Calculated properties

formula; system; method; remark; ⁶⁹Ga isotropic hyperfine coupling [MHz]; dipolar hyperfine coupling T(⁶⁹Ga) (A∥ = A_iso + 2T) [MHz]
GaN; titanium incorporated on the gallium sublattice (Ti(Ga)), charge 0, spin 1/2, about Cs symmetry, nucleus: Ga with 4 N at 1.94 to 1.95 Å, 3.2 Å from the atom with the most spin, mean of 2 alike; PBEsol on HSE06 geometries; the isotropic part lacks core polarization; 66.2; 1.50